Calculated properties

Formula  Symmetry  System  Functional  Remark  Result
Cs2ZnPb  P63/mmc  -  HSE06  -  crystallographic density Dx 3.77 g/cm3; ΔE vs. competing phases 87 meV per atom
Zn5(NH3)2(NO3)2(OH)8  C2/m  -  HSE06  -  theoretical band gap 4.8 eV
CuGaSi2As4  I-4  -  HSE06  -  theoretical band gap 1.1 eV
gallium vanadate (GaVO4)  Pa-3  -  r2SCAN  -  crystallographic density Dx 3.18 g/cm3; ΔE vs. competing phases 34 meV per atom; cohesive energy Ec 5.44 eV atom⁻¹
Li4PbBi3  I4/mmm  -  PBEsol  -  magnetization M 0.0 μB/atom
dicobalt phosphide (Co2P)  Fm-3m  (2 1 0) slab, NSP calculation  PBEsol  -  E_surf 2.5 J/m2
GaSn2VO6  R3  -  r2SCAN  the magnetic order is undecided  site magnetic moment (max.) 1.54 Bohr magnetons; magnetization 0.20 T; energy advantage of parallel spin alignment over the best alternative arrangement 0.0 meV per magnetic atom
ScAl3N4  P6_3mc  -  r2SCAN  -  theoretical band gap 4.3 eV